{"formula": "triclinic ordered YInSe₁.₅S₁.₅", "sg": "No. 1", "xc": "PBEsol", "static dielectric constant": 20.4}
{"formula": "orthorhombic Rb₂PdS₂", "sg": "No. 71", "case": "+1% [100] uniaxial strain, lateral dimensions fixed", "xc": "PBEsol", "static dielectric constant": 9.5}
{"formula": "trigonal ScNaTe₂", "sg": "No. 164", "xc": "PBEsol", "remark": "doubtful", "static dielectric constant": 19.7}
{"formula": "tetragonal NaGaS₂", "sg": "No. 122", "xc": "PBEsol", "static dielectric constant": 8.6}
{"formula": "tetragonal ordered Rb₀.₅K₀.₅LiSe", "sg": "No. 99", "case": "biaxially strained by +3% in the (110) plane", "xc": "LDA", "static dielectric constant": 9.0}
{"formula": "cubic ordered Ba₀.₂₅Sr₀.₇₅O", "sg": "No. 221", "xc": "PBEsol", "remark": "doubtful: two programs disagree under PBEsol", "static dielectric constant": 43.3}
{"formula": "monoclinic Li₄Sr₃SnSiN₆", "sg": "No. 8", "xc": "PBEsol", "static dielectric constant": 24.7}
{"formula": "rhombohedral CsK₂Ag₃Sb₂", "sg": "No. 166", "xc": "r2SCAN", "static dielectric constant": 11.3}
{"formula": "trigonal FrK₂F₃", "sg": "No. 164", "case": "uniaxial strain ε = +1.2% along [0001]", "xc": "PBEsol", "static dielectric constant": 8.3}
{"formula": "monoclinic CaAuO₂", "sg": "No. 12", "xc": "PBEsol", "static dielectric constant": 17.7}
{"formula": "Al3GaAs2Sb2", "sg": "C2", "xc": "PBEsol", "remark": "doubtful", "static dielectric constant": 13.8}
{"formula": "trigonal RaGaO₆I", "sg": "No. 149", "xc": "PBEsol", "static dielectric constant": 10.3}
{"formula": "wurtzite beryllium oxide", "sg": "No. 186", "case": "biaxially strained by -1% in the (101̄0) plane", "xc": "r2SCAN", "static dielectric constant": 6.8, "experiment": "unstrained BeO (P63mc): static permittivity = 6.7 (at 1 GHz)"}
{"formula": "monoclinic Ag₄SrPbO₄", "sg": "No. 5", "xc": "PBEsol", "static dielectric constant": 12.1}
{"formula": "rhombohedral LiBeP", "sg": "No. 166", "xc": "PBEsol", "static dielectric constant": 11.7}
{"formula": "monoclinic strontium metavanadate", "sg": "No. 12", "case": "+2.4% (010) biaxial strain, out-of-plane dimension fixed", "xc": "r2SCAN", "static dielectric constant": 17.9}
{"formula": "9R-ZnS", "sg": "R3m", "xc": "r2SCAN+D4", "static dielectric constant": 8.3, "experiment": "ZnS (sphalerite, F-43m): static permittivity = 8.3 (at 10^12 Hz)"}
{"formula": "rhombohedral La₂SH₄", "sg": "No. 166", "case": "fixed Ac₂SH₄ cell", "xc": "r2SCAN", "static dielectric constant": 19.4}
{"formula": "rhombohedral KB₂TaO₆", "sg": "No. 148", "xc": "PBEsol", "static dielectric constant": 10.6}
{"formula": "monoclinic calcium pyrophosphate", "sg": "No. 12", "xc": "r2SCAN+D3(BJ)", "static dielectric constant": 7.2, "experiment": "Ca2P2O7 (α, P21/c): static permittivity = 7.8 (ceramic, microwave frequency)"}
{"formula": "Nb2O5", "sg": "C2/m", "case": "+3% uniaxial strain along [001]", "xc": "PBEsol", "static dielectric constant": 28.6, "experiment": "unstrained Nb2O5 (amorphous): static permittivity = 41.4 (ac value)"}
{"formula": "monoclinic Ba₂CaO₃", "sg": "No. 15", "case": "+2.4% shear, axes [001] and [010]", "xc": "PBEsol", "static dielectric constant": 23.8}
{"formula": "tetragonal ordered Al₂CS₀.₅Se₀.₅", "sg": "No. 82", "xc": "r2SCAN", "static dielectric constant": 10.3}
{"formula": "orthorhombic Cd₂AlNO₂", "sg": "No. 36", "xc": "r2SCAN+D3(BJ)", "remark": "doubtful", "static dielectric constant": 9.8}